First-principles data

LaNiO2 (space group P4/mmm); r²SCAN; binding energy per atom relative to free atoms 6.02 eV/atom
AlB2-type MgB2 (space group P6/mmm); r²SCAN+rVV10; binding energy per atom relative to free atoms 4.99 eV/atom [measured: cohesive energy = 323.3 kcal/mol (derived from formation enthalpy at 298 K)]